compound, symmetry, system, functional, result
KErO2, R-3m, at 600 K, r2SCAN, median group velocity vg of the heat carriers in the most thermally resistive direction 2.2 km/s; median lifetime of phonons carrying heat along the worst-conducting direction 7.3 ps
Sc2GeBr2, R-3m, at 600 K, r2SCAN+rVV10, median group velocity vg of the heat carriers in the most thermally resistive direction 1.2 km/s; median lifetime of phonons carrying heat along the worst-conducting direction 20 ps
monoclinic InAsTe3, P2_1/m, T/K = 300, r2SCAN+rVV10, median group velocity vg of the heat carriers in the most thermally resistive direction 1.1 km/s; median lifetime of phonons carrying heat along the worst-conducting direction 52 ps
rhombohedral InSnTe, R-3m, T/K = 300, r2SCAN+rVV10, median speed of heat-carrying phonons along the highest-κ direction 1.2 km/s; median τ of heat-carrying phonons along the κ_max direction 44 ps
orthorhombic K2PtS2, Immm, T/K = 300, r2SCAN, median group velocity vg of the heat carriers in the most thermally resistive direction 1.4 km/s; median lifetime of phonons carrying heat along the worst-conducting direction 13 ps
orthorhombic HfSnS3, Pnma, T/K = 300, r2SCAN+rVV10, median group velocity vg of the heat carriers in the most thermally resistive direction 1.1 km/s; median lifetime of phonons carrying heat along the worst-conducting direction 24 ps
monoclinic Na2Cu2TeO6, C2/m, T/K = 300, r2SCAN, median group velocity vg of the heat carriers in the most thermally resistive direction 1.8 km/s; median lifetime of phonons carrying heat along the worst-conducting direction 12 ps
monoclinic AgGe2AsSe6, C2/c, T/K = 300, r2SCAN+rVV10, median speed of heat-carrying phonons along the highest-κ direction 1.1 km/s; median τ of heat-carrying phonons along the κ_max direction 2.2 ps